InGaTeS2 (Cmc21)
functional: r2SCAN+D3(BJ)
average distance between S and its 2 nearest neighbours: 2.433 Å

monoclinic AgBS₂ (C2/c)
functional: r2SCAN
average distance between S and its 2 nearest neighbours: 1.926 Å

orthorhombic Au₂Rb₂SeS (Amm2)
functional: r2SCAN
remark: doubtful: two programs disagree under PBEsol
average distance between S and its 2 nearest neighbours: 2.319 Å

Be2Hg2SeS3 (Pm)
functional: r2SCAN
average distance between S and its 2 nearest neighbours: 2.139 Å
average distance between Se and its 2 nearest neighbours: 2.265 Å